BiAu₂Mg₂ (P4/mbm, No. 127); r2SCAN; mean Bader basin volume V_Bader of Mg 6.3 Å^3; mean Bader basin volume V_Bader of Au 30.2 Å^3; mean Bader basin volume V_Bader of Bi 29.9 Å^3
Pd₂CaSr₂ (Immm, No. 71); r2SCAN; mean Bader basin volume V_Bader of Sr 23.1 Å^3; mean Bader basin volume V_Bader of Ca 18.2 Å^3; mean Bader basin volume V_Bader of Pd 41.2 Å^3
chalcopyrite-type FeAgS₂; r2SCAN; mean Bader basin volume V_Bader of Ag 21.0 Å^3; mean Bader basin volume V_Bader of Fe 11.9 Å^3; mean Bader basin volume V_Bader of S 25.1 Å^3
La₆Si₂BiTe₃ (C2/m, No. 12); r²SCAN+rVV10; mean Bader basin volume V_Bader of La 24.5 Å^3; mean Bader basin volume V_Bader of Si 38.4 Å^3; mean Bader basin volume V_Bader of Bi 44.2 Å^3; mean Bader basin volume V_Bader of Te 44.0 Å^3
Pd₆Fe (C2/m, No. 12); r2SCAN; mean Bader basin volume V_Bader of Fe 10.7 Å^3; mean Bader basin volume V_Bader of Pd 15.3 Å^3
CrV₁₂Ge₃ (Pmmm, No. 47); r2SCAN; mean Bader basin volume V_Bader of V 11.8 Å^3; mean Bader basin volume V_Bader of Cr 15.0 Å^3; mean Bader basin volume V_Bader of Ge 18.2 Å^3
NiZnSrF₆ (P3̄1c, No. 163); r²SCAN+U; mean Bader basin volume V_Bader of Sr 17.6 Å^3; mean Bader basin volume V_Bader of Zn 8.5 Å^3; mean Bader basin volume V_Bader of Ni 8.7 Å^3; mean Bader basin volume V_Bader of F 15.2 Å^3
Ti3Nb3B4 (Amm2); r2SCAN; mean Bader basin volume V_Bader of Ti 10.3 Å^3; mean Bader basin volume V_Bader of Nb 14.4 Å^3; mean Bader basin volume V_Bader of B 11.8 Å^3
Sn₆PdCa₂ (Amm2, No. 38); r2SCAN; mean Bader basin volume V_Bader of Ca 15.4 Å^3; mean Bader basin volume V_Bader of Pd 24.6 Å^3; mean Bader basin volume V_Bader of Sn 31.3 Å^3
Ti2CTe (R3m); r2SCAN; mean Bader basin volume V_Bader of Ti 9.8 Å^3; mean Bader basin volume V_Bader of C 14.7 Å^3; mean Bader basin volume V_Bader of Te 26.2 Å^3
Cu₈K₃S₆ (C2/m, No. 12); r2SCAN; mean Bader basin volume V_Bader of K 20.5 Å^3; mean Bader basin volume V_Bader of Cu 12.7 Å^3; mean Bader basin volume V_Bader of S 24.7 Å^3
Cu₃Ag₃P₂S₈ (P1, No. 1); r2SCAN; mean Bader basin volume V_Bader of Ag 20.7 Å^3; mean Bader basin volume V_Bader of Cu 13.8 Å^3; mean Bader basin volume V_Bader of P 11.2 Å^3; mean Bader basin volume V_Bader of S 22.7 Å^3
Pd3Pt5 (P4/mmm); r2SCAN; mean Bader basin volume V_Bader of Pd 13.9 Å^3; mean Bader basin volume V_Bader of Pt 15.9 Å^3
SnIn₄CuS₈ (R3m, No. 160); r2SCAN; mean Bader basin volume V_Bader of Cu 15.4 Å^3; mean Bader basin volume V_Bader of In 16.3 Å^3; mean Bader basin volume V_Bader of Sn 17.0 Å^3; mean Bader basin volume V_Bader of S 26.9 Å^3
PtV₂Ta (Ama2, No. 40); r2SCAN; mean Bader basin volume V_Bader of Ta 15.2 Å^3; mean Bader basin volume V_Bader of V 11.1 Å^3; mean Bader basin volume V_Bader of Pt 22.9 Å^3
La₄PCl₅ (C2/m, No. 12); r²SCAN+rVV10; mean Bader basin volume V_Bader of La 24.0 Å^3; mean Bader basin volume V_Bader of P 29.7 Å^3; mean Bader basin volume V_Bader of Cl 33.0 Å^3